Calculated properties

r²SCAN gives Ta4Co7Ag (R-3m) (uniaxial [1-100] strain of -2%) a density of states within about 0.4 eV of the Fermi level of 1.037 states/eV per atom, a spin polarisation near the Fermi level of -1.54 %, a largest spin moment on one atom of 1.655 μB, an energy relative to the unstrained cell of 3.601 meV/atom and a uniaxial stress, positive in tension of -4.609 GPa.

GGA-PBEsol gives BeZn6Se7 (R3m) an elastic constant C13 of 39.43 GPa, an elastic constant C33 of 126.0 GPa, an elastic constant C44 of 26.87 GPa, a Poisson's ratio (Hill average) of 0.302, a longitudinal speed of sound in a polycrystal of 4.525 km/s and a transverse speed of sound in a polycrystal of 2.411 km/s.

GGA-PBEsol gives Al2BN2As (P3m1) (in the Al2BN2P lattice) a density of states within about 0.4 eV of the Fermi level of 0.206 states/eV per atom.

GGA-PBEsol gives ScAuIn (P-62m) a bulk modulus of 106 GPa.